Crystal; Space group; Case; Functional; Remark; Surface energy σ [J m⁻²]
Y₂RuIr(102) surface; P4/mmm; -; r2SCAN meta-GGA; -; 1.70
ordered Sn₀.₅Ge₀.₅Se(012) surface; Pmc2₁; -; r²SCAN+rVV10; -; 0.36
KAgAl3; I4mm; (001) surface; r2SCAN meta-GGA; -; 0.59
Fe3Co; P4/mmm; (211) surface; r2SCAN meta-GGA; -; 2.83
NaSn₂O₃(OH)₃(001) surface; Cm; -; r²SCAN+rVV10; -; 0.72
NaBa₄Cu₃S₄F₄(101) surface; P4̄2m; -; r2SCAN meta-GGA; -; 0.50
Li2In2GeSe6; Cc; (11-1) surface; r²SCAN+rVV10; -; 0.46
GaSiAs(010) surface; Pmn2₁; another cut; r2SCAN meta-GGA; -; 0.74
Li2MgSiSe4; I-4; (101) surface; r2SCAN meta-GGA; may be polar; 0.51
CaHf(BO₃)₂(101̄7) surface; R3̄; -; r2SCAN meta-GGA; -; 0.99
Ho₃Pt₂(21̄1̄6) surface; R3̄; -; r2SCAN meta-GGA; -; 1.17
Na₃AlO₂(O₂); Imma; (013) slab; r2SCAN meta-GGA; -; 0.48
SrRu₂Al₂B(001) surface; P4/mmm; -; r2SCAN meta-GGA; -; 1.13
Mg₃Si₂(211) surface; P4/mbm; -; r2SCAN meta-GGA; -; 0.87
ScHf₂Ti₆N₉(112̄2) surface; P3̄1m; -; r2SCAN meta-GGA; -; 1.51
elpasolite Rb₂NaGaF₆(100) surface; -; -; r2SCAN meta-GGA; -; 0.53
Li₂MgO₂(001) surface; P4₂/nmc; -; r2SCAN meta-GGA; -; 0.93
TiW4C5; P-6m2; (20-21) surface; r2SCAN meta-GGA; -; 3.55
Sr₂C₃(001) surface; C2/m; -; r²SCAN+rVV10; -; 0.85
BeMo2N4; P63/mmc; (20-23) surface; r2SCAN meta-GGA; -; 0.29
MgTi₆Ru₇(213̄1) surface; R3̄; -; r2SCAN meta-GGA; -; 2.80
NiTiO3; R3c; (11-20) surface; r²SCAN+U; -; 1.56
PbLa₇GaAl₇O₂₄(101) surface; P1; -; r2SCAN meta-GGA; -; 1.51
Zn₂GeTe₄(112) surface; I4̄; -; r²SCAN+rVV10; may be polar; 0.56
Hf26N35; C2/m; (001) surface; r2SCAN meta-GGA; -; 1.31
CoRuP₂(102) surface; Pmc2₁; no spin; r2SCAN meta-GGA; -; 1.49
Pd₅Tl₃(112̄0) surface; P3̄m1; -; r2SCAN meta-GGA; -; 0.79
TbLu₃Fe₄Si₈(001) surface; Pmm2; -; r2SCAN meta-GGA; -; 1.43
YCu4Au; F-43m; (111) surface; r2SCAN meta-GGA; -; 1.50
LaPd₄B(101̄2) surface; P6/mmm; -; r2SCAN meta-GGA; -; 1.40
Bi₂MgO₆(0001) surface; P3̄1m; -; r2SCAN meta-GGA; -; 0.48
Sr₂PtGe(001) surface; Amm2; -; r²SCAN+rVV10; -; 0.60